According to r²SCAN+rVV10, the reaction N-H* + Ru(EtCp)2 → N-Ru(EtCp)* + EtCpH (Ru(EtCp)2 = bis(ethylcyclopentadienyl)ruthenium) at a full inhibitor layer of 1,2-ethanedithiol (bound by ethanedithiol + NH2* → C2H5S2* + NH3; 3.4 per nm²), less one molecule per cell, on a-Si3N4 surface bearing 4.3 NH2 groups and 4.3 NH groups per nm² (lateral cell area: 1.16 nm²) (remark: an unconfirmed saddle; one patch of a glass that a learned potential made; the reference layer relaxed to a lower form; the slab has a lower form) has a d(H–C) of the reacting pair at the TS of 1.40 Å, a d(Ru–N) of the reacting pair at the TS of 2.37 Å, a d(N–H) of the reacting pair at the TS of 1.33 Å, a shortest of the 5 reacting Ru–C distances at the transition state of 2.35 Å and a longest reacting Ru–C distance at the TS (of 5) of 3.70 Å.

According to transition-state theory on optB88-vdW//r²SCAN+rVV10, the reaction Ru(tmm)(CO)3 → C7H5O3Ru* + H* (by C-H scission; Ru(tmm)(CO)3 = tricarbonyl(trimethylenemethane)ruthenium) at a full inhibitor layer of butyl(dimethylamino)dimethylsilane (bound by SiMe2(nBu)(NMe2) → SiC8H20N* + ½ H2; 1.9 per nm²) on bare Ru(0001) (1.57 nm² cell, gas at 10 Pa) (remark: not checked against measurements; a higher saddle may lie on the way; from a constrained structure, not a true saddle; the inhibitors move aside, over an unknown barrier; the rate leaves out the wait in a deeper state, so may be far too fast; the top may be a constrained point on the way into the layer; with estimated vibrations) has a log10 of the rate constant from the adsorbed state in s⁻¹ at 250 °C of 9.1.

At the transition-state theory on HSE06-D3(BJ)//r²SCAN+rVV10 level, the reaction O-H* + MoO2Cl2 → O-MoO2Cl* + HCl at a full inhibitor layer of (dimethylamino)dimethyl(octyl)silane (bound by SiMe2(nOct)(NMe2) + H* → SiC10H23* + C2H7N; 2.7 per nm²), less one molecule per cell, on amorphous Al2O3 with 7.2 OH/nm² (10 Pa gas pressure, 1.11 nm² cell) (remark: not checked against measurements; from a constrained structure, not a true saddle; one patch of a glass that a learned potential made; the separated products may be too high; the slab has a lower form; the top may be a constrained point on the way into the layer; with estimated vibrations) shows a log10(r_net / s⁻¹) per site at 250 °C, competing reactions neglected of 3.0, a log10(r_net / s⁻¹) per site at 400 °C, competing reactions neglected of 2.0 and a log10(r_net / s⁻¹) per site at 550 °C, competing reactions neglected of 1.2.

According to rev-vdW-DF2//r²SCAN+rVV10, the reaction CoCp(CO)2 → Co(C5H5)(CO)* + CO* (CoCp(CO)2 = dicarbonyl(cyclopentadienyl)cobalt) on clean Co(0001) (lateral cell area: 0.84 nm²) (remark: r2SCAN+rVV10 missed its lab check on barriers) has a ΔE‡ (from the adsorbed state) of 0.15 eV and a saddle-point energy relative to the isolated reactants of -2.39 eV.

At the transition-state theory on r²SCAN+rVV10 level, the reaction AlMe2(OiPr) → AlMe(OiPr)* + Me* (AlMe2(OiPr) = isopropoxodimethylaluminium) at a full inhibitor layer of butanethiol (bound by BuSH → C4H9S* + ½ H2; 6.1 per nm²), less one molecule per cell, on clean W(110) (10 Pa gas pressure, 1.48 nm² cell) (remark: not checked against measurements; from a constrained structure, not a true saddle; the inhibitors move aside, over an unknown barrier; the reference layer relaxed to a lower form; the top may be a constrained point on the way into the layer; with estimated vibrations) shows an Arrhenius activation energy at 250 °C, relative to the adsorbed state of 0.73 eV, a log₁₀ of the Arrhenius prefactor for the surface reaction starting from the adsorbed state, in s⁻¹, at 250 °C of 12.1, a log10 of the rate constant from the adsorbed state in s⁻¹ at 250 °C of 5.0, a log10(k_−1/s⁻¹) for the reverse step at 250 °C of 2.1 and a log10(forward TOF / s⁻¹) at 250 °C, without the back reaction of -3.8.

At the ωB97M-V//r²SCAN+rVV10 level, the reaction O-H* + HfCl4 → O-HfCl3* + HCl at a full inhibitor layer of (dimethylamino)trimethylsilane (bound by SiMe3(NMe2) + H* → SiC3H9* + C2H7N; 3.1 per nm²) on m-HfO2(-111) with surface hydroxyls present as bridging OH (2.3 nm⁻²) and terminal OH (2.3 nm⁻²) (lateral cell area: 1.31 nm²) (remark: not checked against measurements; a higher saddle may lie on the way; an unconfirmed saddle) shows a saddle-point energy relative to the isolated reactants of 2.41 eV, a ΔE‡ (from the adsorbed state) of 2.81 eV and a transition-state energy difference between the inhibited and uninhibited surfaces (inhibited − uninhibited, each at its best site) of 5.01 eV.

At the transition-state theory on optB88-vdW//r²SCAN+rVV10 level, the reaction HfCl4 → HfCl3* + Cl* at a full inhibitor layer of pyridine (bound by pyridine → C5H4N* + ½ H2; 4.5 per nm²) on bare TiN(100) (1.78 nm² cell, gas at 10 Pa) (remark: not checked against measurements; from a constrained structure, not a true saddle; other bonds change too; the inhibitors move aside, over an unknown barrier; the top may be a constrained point on the way into the layer; the top may be too high; with estimated vibrations) shows a log10 of the rate constant from the adsorbed state in s⁻¹ at 250 °C of -6.2, a log10(k_−1/s⁻¹) for the reverse step at 250 °C of 0.9 and a log10(forward TOF / s⁻¹) at 250 °C, without the back reaction of -14.7.

At the r²SCAN+rVV10 level, (2,4-dimethylpentadienyl)(ethylcyclopentadienyl)ruthenium adsorbed on a full inhibitor layer of acetylacetone (enol) (bound by Hacac → C5H7O2* + ½ H2; 2.7 per nm²) on clean Cu(111) (lateral cell area: 1.48 nm²) shows a shortest H···H distance between the molecule and an inhibitor of 2.22 Å, a precursor Ru height relative to the top of the undisturbed layer (highest heavy atom) of 3.0 Å and a total Bader charge of the adsorbed molecule of 0.01 e.